Calculated properties

## NiPtSi2 (space group Pmc2_1), +1.6% biaxial strain in the (010) plane
DFT (PBE) results
lattice constant a: 3.556 Å
b-axis lattice constant: 11.53 Å
unit-cell parameter c: 5.488 Å
crystal density: 9.154 g cm⁻³
average nearest-neighbor distance: 2.362 Å
d_min(Ni–first shell): 2.336 Å

## Pb2HfNbO6 (space group P4/mmm)
DFT (PBEsol) results
lattice constant a: 5.761 Å
unit-cell parameter c: 4.075 Å
crystal density: 9.599 g cm⁻³
average nearest-neighbor distance: 2.189 Å

## ZrHf3Se8 (space group C2/m), -1.6% biaxial strain in the (100) plane
PBE+D3(BJ) results
lattice constant a: 25.22 Å
b-axis lattice constant: 3.664 Å
unit-cell parameter c: 6.334 Å
crystal density: 7.375 g cm⁻³
average nearest-neighbor distance: 2.656 Å
d_min(Se–first shell): 2.653 Å

## TeSe2 (space group P43212), +1% biaxial strain in the (110) plane
DFT (PBE) results
lattice constant a: 6.509 Å
unit-cell parameter c: 9.266 Å
crystal density: 4.831 g cm⁻³
average nearest-neighbor distance: 2.616 Å
d_min(Te–first shell): 2.615 Å
maximum distance from Te to its first-shell neighbors: 2.817 Å